Within r2SCAN+U+rVV10 shifted to the HSE06 gap, TiGeO3 (I4/m, No. 87) is found to have a refractive index at 589 nm (across c) of 2.33 and a refractive index at 589 nm (along c) of 2.35.
Within r2SCAN+U+rVV10, Be2MnI8 (C2/m, No. 12) is found to have a sizes of spin moments (with spin-orbit coupling, Mn) of 4.30 μB and a net spin moment (with spin-orbit coupling) of 3.43 μB per formula unit.
Y2CoF8 (C2/m, No. 12) was studied in r2SCAN+U, where its magnetic moment equals 0.27 μB per atom.
Ti5NbIr6 (Immm, No. 71) was studied in DFT (r2SCAN), where its plasma frequency equals 3.56 eV, its rms Fermi velocity equals 3.94 ×10⁵ m/s, its resistivity times mean free path equals 18.3 ×10⁻¹⁶ Ω m², its lowest plasma frequency equals 3.41 eV, its highest plasma frequency equals 3.67 eV and its resistivity times mean free path along best axis equals 14.7 ×10⁻¹⁶ Ω m².
La2ScRh3Ge4 (P-4m2) was studied in DFT (r2SCAN), where its mean Bader charge (La) equals 1.56 e, its mean Bader charge (Sc) equals 1.52 e, its mean Bader charge (Rh) equals -0.97 e and its mean Bader charge (Ge) equals -0.43 e.
Within r2SCAN+rVV10, NaBrCl3 (P1) is found to have a volume of 27.5 Å³ per atom.
NaRh6Si4 (P-6m2, No. 187) was studied in DFT (r2SCAN), where its electrons per atom (filled shells, Rh 4d) equals 8.4, its band centre from the Fermi level (filled shells, Rh 4d) equals -2.74 eV, its electrons per atom (filled shells, Si 3p) equals 2.6 and its band centre from the Fermi level (filled shells, Si 3p) equals -4.07 eV.
Within DFT (r2SCAN), TiPtCuIn (F-43m, No. 216) is found to have a states at the Fermi level per eV per atom of its element (Ti 3d) of 0.96, a states at the Fermi level per eV per atom of its element (Pt 5d) of 0.17, a states at the Fermi level per eV per atom of its element (Cu 3d) of 0.14, a states at the Fermi level per eV per atom of its element (In 5s) of 0.009 and a states at the Fermi level per eV per atom of its element (In 5p) of 0.19.
Cs3MoF8 (Cmc21, No. 36) was studied in r2SCAN+U, where its magnetic moment equals 0.08 μB per atom.
K2Pt (Fm-3m, No. 225) was studied in DFT (r2SCAN), where its volume equals 35.8 Å³ per atom.
Within DFT (r2SCAN), PdCuGa2 (P4/mmm, No. 123) is found to have a mean interband ε2 from 800 to 2500 nm of 36.
Within DFT (r2SCAN), Ba8InAl2 (Immm) is found to have a quadrupole coupling size (Al) of 3.28 MHz and a highest NQR line (Al) of 0.906 MHz.
Within DFT (r2SCAN), RbNbO(P2O7) (P21/c) is found to have a formation energy of -2.59 eV per atom.
Nb2GeC MAX phase (P63/mmc) was studied in DFT (r2SCAN), where its permittivity at 633 nm (ε1) equals 1.8 and its permittivity at 633 nm (ε2) equals 20.
Within DFT (r2SCAN), LaY2Si6 (P6/mmm, No. 191) is found to have a states at the Fermi level per eV per atom of its element (La 5d) of 0.64, a states at the Fermi level per eV per atom of its element (La 4f) of 0.28, a states at the Fermi level per eV per atom of its element (Y 4d) of 0.64 and a states at the Fermi level per eV per atom of its element (Si 3p) of 0.37.
Within DFT (r2SCAN), KAmHP3O10 (P-1, No. 2) is found to have a formation energy of -2.50 eV per atom.
Within DFT (r2SCAN), Pd8PtZn2 (C2/m, No. 12) is found to have a colour CIELAB (L*) of 85, a colour CIELAB (a*) of 0.00, a colour CIELAB (b*) of 4 and a colour CIELAB (C*) of 4.
Ta3H2 (C2/m) was studied in DFT (r2SCAN), where its mean Bader basin volume (Ta) equals 16.6 Å³ and its mean Bader basin volume (H) equals 4.5 Å³.
Within DFT (r2SCAN), MgCdS2 (Pmn21, No. 31) is found to have a mean Bader charge (Mg) of 1.69 e, a mean Bader charge (Cd) of 0.90 e and a mean Bader charge (S) of -1.30 e.
Within DFT (r2SCAN), EuBi2O4At (P4/mmm, No. 123) is found to have a volume of 19.4 Å³ per atom.
Within DFT (r2SCAN), Ag2AuGa (P4/mmm, No. 123) is found to have an interband ε2 (0.5 eV) of 34, an interband ε2 (0.75 eV) of 29, an interband ε2 (1 eV) of 28, an interband ε2 (1.25 eV) of 25, an interband ε2 (1.5 eV) of 16 and an interband ε2 (2 eV) of 9.1.
NiAuZn4 (C2/m) was studied in DFT (r2SCAN), where its interband ε2 (0.5 eV) equals 67, its interband ε2 (0.75 eV) equals 39, its interband ε2 (1 eV) equals 22, its interband ε2 (1.25 eV) equals 14, its interband ε2 (1.5 eV) equals 12 and its interband ε2 (2 eV) equals 18.
Within r2SCAN+rVV10, C26H22Br2N2O4 (P-1) is found to have a mean Bader basin volume (C) of 9.9 Å³, a mean Bader basin volume (H) of 5.9 Å³, a mean Bader basin volume (O) of 17.1 Å³, a mean Bader basin volume (N) of 14.0 Å³ and a mean Bader basin volume (Br) of 35.4 Å³.
Within r2SCAN+U, NiPO4 (Pna21, No. 33) is found to have a hole mass (along c) of 8.8 m_e, a hole mass (along b) of 12 m_e and a hole mass (along a) of 17 m_e.
Within DFT (r2SCAN), Li2PtSi3 (P63/mmc, No. 194) is found to have a volume of 14.4 Å³ per atom.
C19H17Cl2PPd (P-1, No. 2) was studied in r2SCAN+rVV10, where its energy above hull equals 140 meV/atom, its cohesive energy equals 5.00 eV/atom and its density equals 1.72 g/cm³.
Within DFT (r2SCAN), Hf2Co2Al (Immm, No. 71) is found to have a quadrupole coupling size (Co) of 47.3 MHz, a highest NQR line (Co) of 10.1 MHz, a field gradient Vzz (Al) of 4.05 ×10²¹ V/m², a field gradient's asymmetry (Al) of 0.59, a quadrupole coupling size (Al) of 14.3 MHz and a highest NQR line (Al) of 4.06 MHz.
RbLiTlBi (R3m, No. 160) was studied in r2SCAN+rVV10, where its quadrupole coupling size (Li) equals 0.180 MHz, its highest NQR line (Li) equals 0.090 MHz, its field gradient Vzz (Tl) equals -3.56 ×10²¹ V/m², its field gradient's asymmetry (Tl) equals 0.00, its field gradient Vzz (Bi) equals 16.7 ×10²¹ V/m² and its field gradient's asymmetry (Bi) equals 0.00.
Within r2SCAN+rVV10, C12H8ClN3OS (P-1) is found to have a quadrupole coupling size (S) of 36.8 MHz, a highest NQR line (S) of 18.9 MHz, a field gradient Vzz (Cl) of 34.8 ×10²¹ V/m², a field gradient's asymmetry (Cl) of 0.15, a quadrupole coupling size (Cl) of 68.8 MHz and a highest NQR line (Cl) of 34.5 MHz.
HfTi2N (Cmmm, No. 65) was studied in DFT (r2SCAN), where its elastic constant (C44) equals 58.8 GPa, its elastic constant (C55) equals 112 GPa and its elastic constant (C66) equals 113 GPa.
Within DFT (r2SCAN), MgMnSb (P4/nmm) is found to have a formation energy of -0.31 eV per atom.
Within r2SCAN+rVV10, Hg(ClO4)2·6H2O (P-3m1, No. 164) is found to have a calculated least direct gap with spin-orbit coupling of 4.13 eV.